Computed values

intermetallic Re3Os4Pt (P-6m2, no. 187) by r2SCAN => bulk modulus 402 GPa
In2GaAlSiTe4 (P1, no. 1) by Boltzmann equation in r²SCAN+rVV10 => share of the lattice thermal conductivity that is tunnelling between modes at 300 K by the Boltzmann equation in r2SCAN 1.00 %, ratio of the best direction's lattice thermal conductivity to the worst's at 300 K by the Boltzmann equation in r2SCAN 1.16, lattice thermal conductivity in its worst direction at 300 K by the Boltzmann equation in r2SCAN 3.72 W/(m K), mean width of the phonons, as a share of their frequency, at 300 K by the Boltzmann equation in r2SCAN 0.80 %, mean lattice thermal conductivity at 300 K by the Boltzmann equation in r2SCAN 4.07 W/(m K)
LiTiB4 (P6/mmm) by r2SCAN => volume 8.9 Å³/atom
chalcopyrite CdSiAs2 by r²SCAN+rVV10 => magnetic moment 0.00 μB/atom
NaMgP (P63mc) by r2SCAN => calculated band gap 2.05 eV
neodymium cobalt carbide NdCoC2 (Amm2, no. 38) by r2SCAN => density 7.26 g/cm³, energy above competing phases 19 meV/atom, states at Fermi level 0.34 per eV per atom
intermetallic Pt2ZnGa (P4/mmm, no. 123) by optB86b-vdW => volume 14.6 Å³/atom
vanadium tungsten oxide VW6O12 (R-3, no. 148) by HSE06 => calculated least direct gap 1.02 eV
intermetallic Ca4GaSn3 (Pmm2, no. 25) by r²SCAN, for the best-conducting or the mean polarisation (remark: above a zero of ε1 at 1.03 eV that is too damped to count) => energy of the lowest plasmon for the best-conducting or the mean polarisation 12.17 eV
magnesium nickel oxide MgNi4O8 (R-3m, no. 166) by r²SCAN+U => free path beyond which half of the heat is carried at 300 K by the Boltzmann equation in r2SCAN+U 76.6 nm, share of the heat-carrying phonons' scattering that is by four-phonon collisions at 300 K by the Boltzmann equation in r2SCAN+U 2.8 %
NaLiYScSeS3 (R3m, no. 160), (11-20) surface by r2SCAN => surface energy 0.85 J/m2
Lu2Mn2O7 (Fd-3m), temperature: 300 by Boltzmann equation in PET-OMat, on a structure that the potential relaxed and DFT didn't => mean lattice thermal conductivity at 300 K by the Boltzmann equation in a learned potential 3.19 W/(m K), lattice thermal conductivity in its best direction at 300 K by the Boltzmann equation in a learned potential 3.19 W/(m K), lattice thermal conductivity in its worst direction at 300 K by the Boltzmann equation in a learned potential 3.19 W/(m K), ratio of the best direction's lattice thermal conductivity to the worst's at 300 K by the Boltzmann equation in a learned potential 1.00, mean lattice thermal conductivity with one isotope of each element at 300 K by the Boltzmann equation in a learned potential 3.19 W/(m K), mean width of the phonons, as a share of their frequency, at 300 K by the Boltzmann equation in a learned potential 2.97 %